crystal, symmetry, method, remark, RPBE transition-state energy for CO2 dissociation [eV]
CoIrB4(1 1 0) slab, No. 25, RPBE, "on (110), nearest to B, at a higher saddle than the lowest, with the bond at 1.22 Å", 0.73